Simulation summary

Within PBE0@PBE, monoclinic Ge4SSe2Te [Pm, #6] (uniaxial strain ε = +2.4% along [100]) (remark: doubtful: the k-points may have missed a band edge, or a crossing of bands) is found to have a calculated minimum direct band gap of 1.923 eV. trigonal Ga4TeSe2S [P3m1, #156] (+3% (0001) biaxial strain, out-of-plane dimension fixed) was studied in PBE+D3(BJ), where its calculated energy gap equals 0.3 eV. rhombohedral GeSi7 [R3, #146] (+2.4% (0001) biaxial strain, out-of-plane dimension fixed) was studied in GGA-PBEsol (remark: doubtful), where its total energy per atom referenced to zero strain equals 13.35 meV atom⁻¹. trigonal GeScSb3S7 [P3m1, #156] (uniaxial strain ε = -1% along [0001]) was studied in rVV10, where its calculated energy gap equals 0.6 eV. Within GGA-PBEsol, orthorhombic MoSi [Cmmm, #65] is found to have an average DOS within approximately ±0.2 eV of the Fermi level of 0.708 states/eV per atom. Within LDA, Pb2STe [P3m1] is found to have a calculated energy gap of 0.9 eV. A sheet of SnGeSe4 (-2.4% biaxial strain in its plane) was studied in HSEsol (remark: doubtful: the step to a band edge, which was taken from another method's bands, may not hold here), where its VBM depth below vacuum equals 6.0 eV. Within r²SCAN, orthorhombic IrRuW2O8 [Cmm2, #35] is found to have a mean atomic volume of 11 Å^3/atom. Within GGA-PBE, In3AlN4 [C2/m] is found to have a calculated minimum direct band gap of 0.712 eV. SnSi3C2Ge2 [Pmm2] (-1.5% uniaxial strain along [010]) was studied in GGA-PBEsol, where its maximum first-shell bond length around germanium equals 2.433 Å and its mean ε_trans equals 0.452 %. Within GGA-PBE, orthorhombic tridymite (SiO2) [C2221, #20] is found to have a static dielectric constant κ of 4. In experiments on SiO2 (amorphous, fused quartz), the static permittivity is 3.9 (at 1 MHz). orthorhombic Pb4SSeTe2 [Pmm2, #25] (biaxially strained by -0.8% in the (001) plane) was studied in PET-MAD-S 1.6 (machine-learned potential), where its mean atomic volume equals 31 Å^3/atom.